DFT results

TlAs4O6Br [P6/mmm] | r2SCAN+rVV10 | shear modulus 24.6 GPa | Young's modulus 63.1 GPa | Poisson ratio 0.28 | density 5.26 g/cm³ | hydrostatic bulk modulus 34.6 GPa | universal anisotropy index 5.1
monoclinic Sn2Cs2Se2S [C2/m] | r2SCAN+rVV10 | calculated band gap 0.65 eV
orthorhombic CuH4P2O4 [Pbca] | r2SCAN+rVV10 | electrons per atom (filled shells, O 2p) 5.0 | band centre from the valence band top (filled shells, O 2p) -3.44 eV
triclinic C9H10Br2N2O3 [P-1] | r2SCAN+rVV10 | gap slope with pressure -214 meV/GPa | calculated gap slope with log volume 2.36 eV | hydrostatic bulk modulus 11.1 GPa
NaCm(SeO4)2 [P-1] | r2SCAN meta-GGA | hole mass (at 17° from c) 7.0 m_e | hole mass (at 20° from the normal to the ac plane) 20 m_e | hole mass (at 10° from a) 43 m_e
cubic Ir2NiTe4 [Fd-3m] | r2SCAN meta-GGA | colour CIELAB (L*) 73 | colour CIELAB (a*) -4 | colour CIELAB (b*) 0.00 | colour CIELAB (C*) 4
orthorhombic HoCsSiS4 [P2_12_12_1] | HSE06 hybrid DFT (remark: 4f levels left out) | calculated least direct gap 3.98 eV
orthorhombic Am2CrSbO7 [Imma] | r2SCAN+U | effective density of valence states at 300 K 1e+20 per cm³ | distance to the next valence band of its spin 0.10 eV | distance to the valence top of the other spin 0.91 eV
triclinic C14H22N2NiO4S4 [P-1] | r2SCAN+rVV10 | electron density of states mass 3.6 m_e | effective density of conduction states at 300 K 1.7e+20 per cm³ | distance to the next conduction band 0.57 eV | hole mass 19 m_e | hole density of states mass 9.3 m_e | effective density of valence states at 300 K 7.1e+20 per cm³
monoclinic AgCs6I5 [C2/m] | r2SCAN+rVV10 | energy of formation -1.43 eV/atom
tetragonal ordered YTe0.8Se0.2 [I4/mmm] | r2SCAN+rVV10 | bulk modulus 66 GPa
monoclinic La6CSe3S2 [C2/m] | r2SCAN+rVV10 | interband ε2 (3 eV) 2.8 | interband ε2 (5 eV) 7.0
Be(OH)2 [P212121] | r2SCAN meta-GGA | elastic constant (C44) 51.8 GPa | elastic constant (C55) 61.4 GPa | elastic constant (C66) 35.1 GPa
orthorhombic NiCuNa2F7 [Imma] | r2SCAN+U | site moments (Cu) 1.18 μB | site moments (Ni) -1.65 μB
orthorhombic Ni4Pr3Ge4 [Immm] | r2SCAN meta-GGA | reflectance (450 nm) 35 % | reflectance (550 nm) 43 % | reflectance (633 nm) 50 % | reflectance (650 nm) 51 %
monoclinic Ta2Eu2O7Cl2 [C2/m] | r2SCAN meta-GGA | volume 14.5 Å³/atom
trigonal CeTlCsBr6 [P-31c] | r2SCAN+rVV10 | field gradient Vzz (Cs) 3.28 ×10²¹ V/m² | field gradient's asymmetry (Cs) 0.00 | quadrupole coupling size (Cs) 0.272 MHz | highest NQR line (Cs) 0.058 MHz | field gradient Vzz (Tl) 3.90 ×10²¹ V/m² | field gradient's asymmetry (Tl) 0.00
monoclinic IrHf2Ge2 [C2/m] | r2SCAN meta-GGA | nearest neighbours (Ir–Ge) 2.45 Å | nearest neighbours (Hf–Ge) 2.73 Å | nearest neighbours (Hf–Ir) 2.77 Å
PdZn3Al12 [P4/mmm] | r2SCAN meta-GGA | electrons per atom (filled shells, Pd 4d) 9.3 | band centre from the Fermi level (filled shells, Pd 4d) -4.31 eV | electrons per atom (filled shells, Zn 3d) 9.9 | band centre from the Fermi level (filled shells, Zn 3d) -7.97 eV | electrons per atom (filled shells, Al 3p) 2.3 | band centre from the Fermi level (filled shells, Al 3p) -4.61 eV
SrPu2H8 [C2/m] | r2SCAN meta-GGA | energy above hull 8 meV/atom | cohesive energy 3.05 eV/atom | density 8.06 g/cm³ | formation energy with spin-orbit coupling -0.595 eV/atom
BaZn2GaGe [I4mm] | r2SCAN meta-GGA | unscreened plasma energy of free electrons 4.57 eV | least unscreened plasma energy over polarisations 3.82 eV | lowest plasmon 11.83 eV | sunlight absorbed by an opaque piece 46 % | daylight through a 10 nm film 23 % | width of hyperbolic range 0.00 eV
tetragonal Ga9ScY2 [P4/mmm] | r2SCAN meta-GGA | bulk modulus 75 GPa
monoclinic SnLa6P2Te3 [C2/m] | r2SCAN+rVV10 | volume 32.0 Å³/atom
monoclinic Zr2MnK2S6 [C2/m] | r2SCAN+rVV10 shifted to the HSE06 gap | refractive index at 589 nm (perpendicular to the ab plane) 2.33 | refractive index at 589 nm (along a) 2.82 | refractive index at 589 nm (along b) 2.88
monoclinic Mn3AgCl8 [C2/m] | r2SCAN+U+rVV10 | volume 22.9 Å³/atom
monoclinic Nb5Ti [C2/m] | r2SCAN meta-GGA | elastic constant (C46) -5.6 GPa
orthorhombic IrTaS4 [Pmn2_1] | r2SCAN+rVV10 | hole density of states mass 3.2 m_e | effective density of valence states at 300 K 1.5e+20 per cm³ | distance to the next valence band 0.00 eV
trigonal TaUKS6 [P312] | r2SCAN+rVV10 | shear modulus 10.1 GPa | Young's modulus 26.7 GPa | Poisson ratio 0.32 | density 4.40 g/cm³ | hydrostatic bulk modulus 15.1 GPa | universal anisotropy index 5.1
monoclinic MgFe3O13P3 [P2_1/m] | r2SCAN+U shifted to the HSE06 gap | onset of direct absorption at 1 per μm 3.62 eV | calculated onset above band gap 0.35 eV | onset of direct absorption at 10 per μm 3.95 eV | direct absorption at 589 nm 0.00 per μm | efficiency of an ideal solar cell 0.5 μm thick by direct absorption 0.8 %
orthorhombic VNbP [Pnma] | r2SCAN meta-GGA | unscreened plasma energy of free electrons 4.16 eV | least unscreened plasma energy over polarisations 3.87 eV | lowest plasmon 22.11 eV | plasmonic quality −ε1/ε2 at 633 nm 0.06 | sunlight absorbed by an opaque piece 39 % | daylight through a 10 nm film 20 %
cubic Fe4LaSb12 [Im-3] | r2SCAN meta-GGA | energy of formation -0.14 eV/atom
orthorhombic Na2B2S5 [Pnma] | r2SCAN meta-GGA | electrons per atom (filled shells, B 2p) 2.3 | electrons per atom (filled shells, S 3p) 4.5 | band centre from the valence band top (filled shells, S 3p) -2.71 eV